* BaIn2P2 (P63/mmc), temperature: 300: Boltzmann equation in PET-MAD, on a structure that the potential relaxed and DFT didn't wave-like tunneling fraction of κL at 300 K from the Boltzmann transport equation with a machine learning potential 1 %, 4ph share of the total scattering rate of heat-carrying phonons at 300 K (phonon BTE with an ML potential) 9 %, mean free path above which phonons carry half of the heat at 300 K (Boltzmann transport, machine-learned potential) 57.1 nm
* MgB₂C₂ (Pbcn), temperature: 300: Boltzmann equation in PET-MAD, on a structure that the potential relaxed and DFT didn't wave-like tunneling fraction of κL at 300 K from the Boltzmann transport equation with a machine learning potential 3 %, 4ph share of the total scattering rate of heat-carrying phonons at 300 K (phonon BTE with an ML potential) 5 %, mean free path above which phonons carry half of the heat at 300 K (Boltzmann transport, machine-learned potential) 16.1 nm
* In2Se3 (Cc), temperature: 300: Boltzmann equation in PET-MAD, on a structure that the potential relaxed and DFT didn't wave-like tunneling fraction of κL at 300 K from the Boltzmann transport equation with a machine learning potential 7 %, 4ph share of the total scattering rate of heat-carrying phonons at 300 K (phonon BTE with an ML potential) 9 %, mean free path above which phonons carry half of the heat at 300 K (Boltzmann transport, machine-learned potential) 51.6 nm
* Y2Mg2ZnN4 (R-3m), temperature: 300: Boltzmann equation in PET-MAD, on a structure that the potential relaxed and DFT didn't wave-like tunneling fraction of κL at 300 K from the Boltzmann transport equation with a machine learning potential 3 %, 4ph share of the total scattering rate of heat-carrying phonons at 300 K (phonon BTE with an ML potential) 6 %, mean free path above which phonons carry half of the heat at 300 K (Boltzmann transport, machine-learned potential) 19.3 nm